amorphous SiO$_2$ surface carrying 4.1 × 10¹⁴ OH/cm², band of the rock of CH2 bonded to C and Si (mixed with the rock of CH3 bonded to C; rock of CH2 bonded to two C; one mode per cell) at the reacting site before the step O-H* + O-Si(nPr)Cl2* → (O)2Si(nPr)Cl* + HCl (earlier: Si(nPr)Cl3 binds at O-H and loses Cl as HCl), 1.5 nm² cell by DFT-PBEsol (remark: not checked against measurements; one small patch, and a learned potential made the glass; rough, from few k-points) => IR band intensity per simulation cell (sum over both field directions parallel to the surface) 31 km/mol
amorphous In-Ga-Zn oxide (In:Ga:Zn = 2:3:1), Ga atom (bonded to 4 O at 1.85 to 1.93 Å), defect-free, quenched sample 3 by HSE06 on r2SCAN geometries (remark: such values missed their lab check; a learned potential made the glass) => ⁷¹Ga quadrupolar coupling constant C_Q 24.6 MHz
iridium [Fm$\bar{3}$m], tungsten impurity atom on the (111) facet, unreconstructed, with the B step (close-packed, with a triangular microfacet), on the vicinal (332) surface with terraces 12.5 Å wide, one W per 8.1 Å of step, with W in place of a top-layer Ir atom at the step's foot by RPBE on rescaled PBEsol geometries => atomic magnetic moment of tungsten 0.0 μ_B
monoclinic zirconium dioxide, (Cl$_{O}$ + N$_{O}$) complex, charge -1, spin 1/2, on the O site with 4 Zr at a mean 2.21 Å and the O site with 3 Zr at a mean 2.09 Å, about C1 symmetry, nucleus: Zr with 6 O at 2.10 to 2.28 Å and 1 Cl at 2.42 Å, with the most spin by r2SCAN on HSE06 geometries => Voronoi spin population of the atom 0.349 electrons
aqueous conversion of [Sr(C4H4O6)(OH)(H2O)5]⁻ (distorted pentagonal bipyramidal, singlet, ligand bound by 1 carboxyl O, protonated at alcohol O ×2) to [Sr(C4H4O6)(OH)(H2O)3]⁻ (capped trigonal prismatic, singlet, ligand bound by 2 alcohol OH and 1 carboxyl O, protonated at coordinated alcohol O ×2), balanced by liquid water; ligand, in any protonation state: L-tartrate by ωB97M-V/SMD//B3LYP-D4 with no outer waters (remark: not checked against measurements) => change in standard Gibbs free energy at 25 °C -2.9 kJ mol⁻¹
clean α-MoO$_3$(010) surface with an adsorbed Co_6 cluster, lowest form found, unreacted with the surface by HSE06+D3(BJ)//r2SCAN+rVV10 (remark: the same calculation in r2SCAN+rVV10 missed its lab check; an atom lies within the surface; the program warned about an electronic state; the flat form isn't level) => binding energy per atom relative to free atoms (positive = bound) 2.81 eV, fragmentation energy into adsorbed clusters of 4 and 2 atoms -1.02 eV
HCOOH* → HCOO* + H* step on the (0001) facet of Ru precovered with 1.3 COD per nm², 1.59 nm² cell, cod: 1,5-cyclooctadiene by rev-vdW-DF2 (remark: this method missed its lab check on clean surfaces' barriers; the clean surface's cell may differ in width) => difference in gas-referenced transition-state energy between the covered and clean surfaces (covered − clean) -0.05 eV
Si$_{0.5}$Ge$_{0.5}$(100) in which every dimer has its Si capped by OH and its Ge by H, on alternate sides of the row, etch step (*GeH)(*Si)2Si(OH) + HF(g) → (*Si)2SiF(OH) + *GeH2 (HF breaking the Si-Ge dimer bond), at a site where one Si atom starts bonded to O at 1.66, Si at 2.35, Si at 2.37, Ge at 2.47 Å, 1.22 nm² cell by transition-state theory on RPBE//r2SCAN+rVV10 (remark: r2SCAN+rVV10 missed its lab check on barriers; one random arrangement of the alloy) => log10 of the rate per vacant site in s⁻¹ for barrier crossing from the gas phase, 1 Torr and 250 °C -8.8, log10 of the rate per vacant site in s⁻¹ for barrier crossing from the gas phase, 1 Torr and 600 °C -4.0, log10 of the surface reaction rate constant in s⁻¹ at 25 °C, from the adsorbed state -12.3, log10 of the surface reaction rate constant in s⁻¹ at 250 °C, from the adsorbed state -1.5
monoclinic HfO2 [P21/c], Sr on Hf's site next to W on Hf's site, charge +1, spin 1/2, about C1 symmetry, nucleus: Sr with 7 O at 2.33 to 2.47 Å, part of the defect, 2.37 Å from the atom with the most spin by r2SCAN on HSE06 geometries (remark: this charge is never the stable one) => C$_Q$(⁸⁷Sr) -69.8 MHz, Voronoi spin population of the atom 0.017 electrons
reaction Si2H6* → 2 SiH3* on Rh(211) precovered with 1.7 hfac per nm², 1.78 nm² cell, hfac: hexafluoroacetylacetonate by RPBE//rev-vdW-DF2 (remark: not checked against measurements; an adsorbed state may be short-lived; only a state on top of the layer, and a chemisorbed one may have been missed; it may split as it lands; the layer has a lower arrangement that the search missed; the search may have missed a lower arrangement of the layer) => reaction energy with each species adsorbed separately -3.85 eV
hydroxylated α-Al$_2$O$_3$(0001) (15.3 bridging OH/nm²), O atom (in Cl2OV; bonded to V; accepting an H bond from O) of the adsorbed product of the step O-H* + VOCl3 → O-VOCl2* + HCl, coverage 0.73 per nm² by r2SCAN ΔSCF on r2SCAN+rVV10 geometries (remark: its lab check passed, but had no case like this; the product may have lower forms) => O 1s core-level shift excluding final-state screening, relative to the same line of the substrate 1.86 eV
isolated Ag adatom at the A-type step (square microfacet) of Al(111) by transition-state theory on RPBE with r2SCAN+rVV10's prefactor (remark: the same calculation in r2SCAN+rVV10 missed its lab check on barriers) => hopping rate per path along the step edge, at its foot, at 25 °C 3.7e+07 s⁻¹, hopping rate per path along the step edge, at its foot, at 100 °C 3.5e+08 s⁻¹, hopping rate per path along the step edge, at its foot, at 250 °C 4.7e+09 s⁻¹, hopping rate per path along the step edge, at its foot, at 400 °C 2e+10 s⁻¹